## (111)-oriented Ba<sub>2</sub>UO<sub>2</sub>(PO<sub>4</sub>)<sub>2</sub> surface [P-1], terminated by 2 O, with 4 O beneath, from the bulk band edges
DFT-r2SCAN results
valence band maximum below the vacuum level: 7.17 eV

## witherite (BaCO3) [Pnma], N on O's site, site 4c at 0.09 0.25 0.6
r²SCAN with HSE06 band edges results
remark: further charges may be stable
number of unpaired electrons in the 0 charge state: 1
number of unpaired electrons in the -1 charge state: 0.00

## Hg2GeO4 [Fddd], interstitial O
r²SCAN+rVV10 with HSE06 band edges results
remark: further charges may be stable
number of unpaired electrons in the +2 charge state: 0.00
number of unpaired electrons in the +1 charge state: 1
number of unpaired electrons in the 0 charge state: 0.00
number of unpaired electrons in the -2 charge state: 0.00

## (103)-oriented Ba<sub>3</sub>Sc<sub>2</sub>O<sub>6</sub> surface [I4/mmm], Ba-terminated, with 2 O beneath
DFT-r2SCAN results
surface energy: 1.04 J m-2

## (40-1)-oriented NiCr<sub>2</sub>Se<sub>4</sub> surface [C2/m], Se-terminated, with Cr, Se and Ni beneath
DFT-r2SCAN results
workfunction: 5.64 eV

## silver selenite [P2<sub>1</sub>/c]
DFT-r2SCAN results
distance between the nearest selenium and oxygen atoms: 1.71 Å
distance between the nearest silver and oxygen atoms: 2.31 Å

## (011)-oriented γ-orthorhombic boron surface, B-terminated, with B, B and B beneath, from the bulk band edges
DFT-r2SCAN results
conduction band minimum below the vacuum level: 3.49 eV

## Pb<sub>4</sub>(CO<sub>3</sub>)Cl<sub>6</sub>·H<sub>2</sub>O [P2<sub>1</sub>/m], neutral missing carbon atom (v<sub>C</sub>), C-rich
r²SCAN+rVV10 results
formation energy without structural relaxation: 10.25 eV
change in total magnetic moment: 2 μB

## HfZrO4 [Cmmm], interstitial Zr
r²SCAN with HSE06 band edges results
remark: further charges may be stable
number of unpaired electrons in the +4 charge state: 0.00
number of unpaired electrons in the +3 charge state: 1
number of unpaired electrons in the +2 charge state: 0.00
number of unpaired electrons in the 0 charge state: 0.00
number of unpaired electrons in the -1 charge state: 1
number of unpaired electrons in the -2 charge state: 0.00

## Tm<sub>3</sub>B<sub>5</sub>O<sub>12</sub> [Pmna], beryllium-for-boron substitution (Be<sub>B</sub>), Wyckoff position 8i (0.2, 0.47, 0.15), at the chemical potential limit that most favours the defect
r²SCAN with HSE06 band edges results
remark: further charges may be stable
defect formation energy E^f for a mid-gap Fermi level: -0.69 eV

## anatase titanium dioxide, pair made of a fluorine-for-oxygen substitution and an aluminum-for-titanium substitution (F<sub>O</sub>–Al<sub>Ti</sub>)
DFT-HSE06 results
complex binding energy (isolated defects minus complex) for (Al<sub>Ti</sub>–F<sub>O</sub>)<sup>+1</sup> from Al<sub>Ti</sub><sup>0</sup> + F<sub>O</sub><sup>+1</sup>: 0.13 eV
complex binding energy (isolated defects minus complex) for (Al<sub>Ti</sub>–F<sub>O</sub>)<sup>0</sup> from Al<sub>Ti</sub><sup>-1</sup> + F<sub>O</sub><sup>+1</sup>: 0.24 eV

## YB12 [Fm-3m], neutral B vacancy, B-rich
DFT-r2SCAN results
formation energy without structural relaxation: 4.16 eV